Simulation summary

1. clean Ge(111)-2×2 adatom surface, reaction GaCl3(g) → GaCl2* + Cl* (dissociative adsorption; GaCl2 goes to the Ge rest atom and Cl to the Ge adatom) at an adatom and the nearest rest atom (bare Ge and bare Ge), periodic surface cell, 1.66 nm²: transition-state theory on RPBE//r²SCAN+rVV10 (remark: r2SCAN+rVV10 missed its lab check on barriers) log10 k$_{ads}$→TS (k in s⁻¹) at 300 °C 10.8, log10 k$_{ads}$→TS (k in s⁻¹) at 400 °C 11.0, log10 k$_{ads}$→TS (k in s⁻¹) at 500 °C 11.2
2. α-cristobalite SiO2(101) with 4.9 single silanols per nm², reaction O-Mn(EtCp)* + NH3 → O-Mn(NH2)* + EtCpH (co-reactant's ligand exchange; following O-H* + Mn(EtCp)2 → O-Mn(EtCp)* + EtCpH; the grafted Mn is bonded to one O and one OH of the surface), 1.63 nm² cell: transition-state theory on rev-vdW-DF2//r²SCAN+rVV10 (remark: r2SCAN+rVV10 missed its lab check on barriers; a lower path may exist) log10 k$_{ads}$→TS (k in s⁻¹) at 300 °C 2.1, log10 k$_{ads}$→TS (k in s⁻¹) at 400 °C 3.6
3. adsorbate-free Si(001)-(2×1), reaction H2S(g) → SH* + H* (dissociative adsorption) at facing atoms of two dimer rows (bare Si and bare Si), periodic surface cell, 2.36 nm²: transition-state theory on r²SCAN+rVV10 (remark: this method missed its lab check on barriers; a state with two lone dangling bonds may have a lower, spin-polarized form) log10 k$_{ads}$→TS (k in s⁻¹) at 400 °C 11.5, log10 k$_{ads}$→TS (k in s⁻¹) at 600 °C 11.8, log10 k$_{ads}$→TS (k in s⁻¹) at 800 °C 11.9, log10 k$_{ads}$→TS (k in s⁻¹) at 1000 °C 12.1
4. β-Si$_3$N$_4$(10$\bar{1}$0) (NH$_2$: 4.5 nm⁻², NH: 4.5 nm⁻²), etch step (*N)SiF3 + HF(g) + NH3(g) → *NH + NH3(g) + SiF4(g) (HF breaking the last Si-N back bond, with NH3 as the proton's relay; once the site has reacted with 2 HF; the site also has a dative bond to *NH2), supercell cross-section 1.32 nm²: transition-state theory on RPBE//r²SCAN+rVV10 (remark: r2SCAN+rVV10 missed its lab check on barriers) log10 of the elementary-step rate constant in s⁻¹ from the adsorbed state at T = 25 °C -5.0, log10 of the elementary-step rate constant in s⁻¹ from the adsorbed state at T = 250 °C 2.2, log10 of the elementary-step rate constant in s⁻¹ from the adsorbed state at T = 600 °C 6.1